Simulation summary

Q: What does r²SCAN give for Pt$_{3}$Al in Pm-3m (+1.6% biaxial strain in the (001) plane, other dimensions held)?
A: The ⟨d$_{NN}$⟩ is 2.773 Å, the shortest Al–X distance (X in the first shell) is 2.773 Å and the longest center-to-vertex distance in the Al coordination polyhedron is 2.795 Å.

Q: What does GGA-PBE give for AuAg$_{2}$Sn in Amm2 (on the lattice of AuCu2Sn)?
A: The ⟨d$_{NN}$⟩ is 2.757 Å and the mean bond length between the Ag site and its 12 nearest neighbours is 2.864 Å.

Q: What does PBE+D3(BJ) give for TiVS$_{4}$ in P-3m1 (-2.4% biaxial strain in the (0001) plane, other dimensions held)?
A: The ⟨d$_{NN}$⟩ is 2.355 Å, the shortest Ti–X distance (X in the first shell) is 2.372 Å and the longest center-to-vertex distance in the Ti coordination polyhedron is 2.372 Å.

Task: estimate the LDA result for a 2D form of SnSSe.
Answer: ⟨d$_{NN}$⟩ 2.647 Å, separation of the outermost nuclei along the surface normal 3.299 Å, length of lattice vector a 3.622 Å and mean bond length between the Sn site and its 6 nearest neighbours 2.664 Å

Task: estimate the GGA-PBEsol result for SrB6 in Pm-3m (-2.4% uniaxial strain along [110], other dimensions held).
Answer: ⟨d$_{NN}$⟩ 1.865 Å, shortest B–X distance (X in the first shell) 1.667 Å and longest center-to-vertex distance in the B coordination polyhedron 1.747 Å

Q: What does GGA-PBE give for Mo2Ru3 in R-3m (+2% biaxial strain in the (10-10) plane, other dimensions held)?
A: The ⟨d$_{NN}$⟩ is 2.760 Å, the shortest Ru–X distance (X in the first shell) is 2.760 Å and the longest center-to-vertex distance in the Ru coordination polyhedron is 2.812 Å.

Q: What does GGA-PBEsol give for Al$_{3}$PSb$_{2}$ in Imm2 (on the lattice of Ga3PSb2)?
A: The ⟨d$_{NN}$⟩ is 2.456 Å and the mean bond length between the Al site and its 4 nearest neighbours is 2.552 Å.

Q: What does r2SCAN+D3(BJ) give for Hf$_{3}$ZrSe$_{8}$ in C2/m (+2% biaxial strain in the (100) plane, other dimensions held)?
A: The ⟨d$_{NN}$⟩ is 2.681 Å, the shortest Hf–X distance (X in the first shell) is 2.678 Å and the longest center-to-vertex distance in the Hf coordination polyhedron is 2.683 Å.

Task: estimate the GGA-PBE result for ZnRh$_{2}$O$_{4}$ in Fd-3m (+2% biaxial strain in the (001) plane, other dimensions held).
Answer: ⟨d$_{NN}$⟩ 2.074 Å, shortest Rh–X distance (X in the first shell) 2.078 Å and longest center-to-vertex distance in the Rh coordination polyhedron 2.086 Å

Q: What does r²SCAN give for Hf3Zr3C4 in P3m1 (on the lattice of Hf3Ti3C4)?
A: The ⟨d$_{NN}$⟩ is 2.198 Å and the mean first-shell distance at the Zr site is 2.248 Å.

Q: What does GGA-PBE give for Mn6IrFeN2 in Fm-3m (+2.4% biaxial strain in the (001) plane, other dimensions held) (remark: doubtful)?
A: The ⟨d$_{NN}$⟩ is 2.051 Å, the shortest Mn–X distance (X in the first shell) is 1.871 Å and the longest center-to-vertex distance in the Mn coordination polyhedron is 1.916 Å.

Q: What does rev-vdW-DF2 give for orthorhombic TeCrO6 in Amm2, #38 (keeping the WCrO6 lattice)?
A: The ⟨d$_{NN}$⟩ is 1.771 Å and the mean bond length between the Te site and its 6 nearest neighbours is 1.942 Å.

Q: What does GGA-PBEsol give for SnTi3Se8 in P-4 (on the lattice of SnGe3Se8)?
A: The ⟨d$_{NN}$⟩ is 2.403 Å and the mean bond length between the Ti site and its 4 nearest neighbours is 2.392 Å.

Task: estimate the r²SCAN result for VWN$_{2}$ in Pmm2 (-2.4% uniaxial strain along [001], other dimensions held).
Answer: ⟨d$_{NN}$⟩ 2.098 Å, shortest V–X distance (X in the first shell) 2.087 Å and longest center-to-vertex distance in the V coordination polyhedron 2.107 Å

Task: estimate the GGA-PBE result for Pb$_{4}$SnS$_{4}$Se in R3m (-2.4% biaxial strain in the (11-20) plane, other dimensions held).
Answer: ⟨d$_{NN}$⟩ 2.921 Å, shortest Se–X distance (X in the first shell) 3.014 Å and longest center-to-vertex distance in the Se coordination polyhedron 3.046 Å

Task: estimate the GGA-PBEsol result for zinc-blende InSb (+1.6% uniaxial strain along [111], other dimensions held).
Answer: ⟨d$_{NN}$⟩ 2.836 Å, shortest In–X distance (X in the first shell) 2.836 Å and longest center-to-vertex distance in the In coordination polyhedron 2.850 Å

Task: estimate the GGA-PBE result for NbWCN in Pmm2 (+4.5% shear strain between [010] and [001]).
Answer: ⟨d$_{NN}$⟩ 2.189 Å, shortest Nb–X distance (X in the first shell) 2.229 Å and longest center-to-vertex distance in the Nb coordination polyhedron 2.265 Å

Task: estimate the GGA-PBE result for a 2D form of GeBiInTe$_{4}$ (+2.4% uniaxial strain along a shortest lattice vector).
Answer: ⟨d$_{NN}$⟩ 2.921 Å, separation of the outermost nuclei along the surface normal 10.98 Å, shortest Ge–X distance (X in the first shell) 2.837 Å, longest center-to-vertex distance in the Ge coordination polyhedron 2.874 Å and in-plane lateral strain -0.672 %

Q: What does GGA-PBE give for KBBF (KBe2BO3F2) in R32 (-2.25% biaxial strain in the (0001) plane, other dimensions held)?
A: The ⟨d$_{NN}$⟩ is 1.598 Å, the shortest Be–X distance (X in the first shell) is 1.544 Å and the longest center-to-vertex distance in the Be coordination polyhedron is 1.615 Å.

Q: What does GGA-PBE give for Mg$_{3}$SSe$_{2}$ in P3m1 (-1.5% uniaxial strain along [11-20], other dimensions held)?
A: The ⟨d$_{NN}$⟩ is 2.513 Å, the shortest Mg–X distance (X in the first shell) is 2.457 Å and the longest center-to-vertex distance in the Mg coordination polyhedron is 2.583 Å.

Q: What does GGA-PBE give for AuAlAsI in R3m (+1.6% biaxial strain in the (0001) plane, other dimensions held)?
A: The ⟨d$_{NN}$⟩ is 2.522 Å, the shortest Au–X distance (X in the first shell) is 2.421 Å and the longest center-to-vertex distance in the Au coordination polyhedron is 2.421 Å.

Q: What does LDA give for Nb$_{5}$C$_{6}$ in P6$_{3}$/mcm (on the lattice of Nb5N6)?
A: The ⟨d$_{NN}$⟩ is 2.135 Å and the mean bond length between the C site and its 5 nearest neighbours is 2.144 Å.

Task: estimate the GGA-PBEsol result for Sc$_{4}$InN$_{5}$ in C2/m (+1.6% uniaxial strain along [001], other dimensions held).
Answer: ⟨d$_{NN}$⟩ 2.223 Å, shortest In–X distance (X in the first shell) 2.326 Å and longest center-to-vertex distance in the In coordination polyhedron 2.328 Å

Q: What does GGA-PBEsol give for a 2D form of SnSeTe?
A: The ⟨d$_{NN}$⟩ is 2.846 Å, the separation of the outermost nuclei along the surface normal is 3.997 Å, the length of lattice vector a is 3.665 Å and the mean bond length between the Sn site and its 6 nearest neighbours is 2.920 Å.